First-principles data

An O atom (bonded to 1 In, 1 Ga and 2 Zn at 1.85 to 2.35 Å) in amorphous InGaZnO4 (defect-free, quenched sample 3) was studied in r²SCAN with semicore states (remark: such values missed their lab check; a learned potential made the glass), where its quadrupole coupling C_Q of ¹⁷O equals -2.85 MHz.
Within RPBE-D3//r²SCAN+rVV10, AlMe3 adsorbed on α-cristobalite SiO2(101) with 4.9 OCH3 per nm² (coverage 0.61 per nm², intact) (remark: not checked against measurements; counts from the monomer, though the vapour can be largely dimers; at best metastable, as a reacted form is lower in r2SCAN+rVV10) is found to have an adsorption energy (negative if bound) of -0.78 eV.
Within HSE06 hybrid DFT, carbon in place of silicon close to where SiO$_2$ meets the polar surfaces of the 4H polytype of SiC (depth 0.8 Å in the 4H-SiC, SiO$_2$ on Si-face (0001), interface 1) (remark: one site in one model; this method missed its lab check) is found to have a transition level above valence band of 4H-SiC (0/-2) of 2.99 eV.
Within DFT-LDA, monoclinic Hf$_{0.5}$Zr$_{0.5}$O$_2$, space group P21/c, doped with yttrium (6.25% of cation sites) and containing 1.56% compensating oxygen vacancies (in-plane cell vectors of the polar phase's (001) plane scaled by -1% biaxial strain, own orientation of lowest energy, one special quasi-random Hf$_{15}$Zr$_{15}$Y$_2$O$_{63}$ cell) (remark: not checked against measurements) is found to have a theoretical band gap (counting any defect levels) of 3.67 eV.
A surface Ru atom (bonded to O and 9 Ru, and to Cl of the adsorbate; 1.1 Å below the adsorbate-free surface's top heavy atom) beside reacted SiMe3Cl (split into C3H9Si (on O) and Cl (on Ru)) on Ru(0001), with a quarter layer of O in hcp hollows (2×2) (coverage 0.99 per nm²) was studied in PBEsol ΔSCF on r²SCAN+rVV10 geometries (remark: its lab check passed, but had no case like this; other products may be lower), where its core-level Ru 3d5/2 binding energy (from the Fermi level, calibrated to one measured line) equals 280.05 eV and its core-level Ru 3d5/2 binding-energy shift (relative to the substrate's own line) equals 0.06 eV.
Sodium incorporated on the aluminum sublattice in α-Al$_2$O$_3$ in R-3c (charge state -2, free-carrier scattering neglected, defect concentration 1 × 10²⁰ cm⁻³, T = 300 K, RTA) was studied in r²SCAN + T-matrix and Boltzmann transport (remark: this method missed its lab check on dopants that give free carriers; the defect's scattering is probably a little low), where its phonon frequency (below which 50% of the heat is carried) equals 4.5 THz and its phonon mean free path (below which 50% of the heat is carried) equals 59 nm.
Within HSE06 hybrid DFT, vanadium (V, which isn't a vacancy) on Zn's site in wurtzite ZnO in P63mc (charge +2, spin 1/2, about Cs symmetry, nucleus: Zn with 4 O at 1.93 to 2.09 Å, 3.31 Å from the atom with the most spin, mean of 2 alike) is found to have a quadrupole coupling eQVzz/h of ⁶⁷Zn of 22.4 MHz, a field-gradient asymmetry η of 0.16, a net spin on the atom (in its Voronoi cell) of 0.003 electrons, a net s spin on the atom (in its PAW sphere) of 0.001 electrons and a net p spin on the atom (in its PAW sphere) of 0.001 electrons.
gaseous CH2Br2 (name: dibromomethane) was studied in B2GP-PLYP-D3(BJ)//ωB97X-D3(BJ) (remark: not checked against measurements), where its adiabatic ionization energy (the cation is rearranged) equals 10.04 eV, its adiabatic electron affinity (the anion is in loosely held pieces) equals 0.88 eV and its anion vertical detachment energy (the anion is in loosely held pieces) equals 3.61 eV.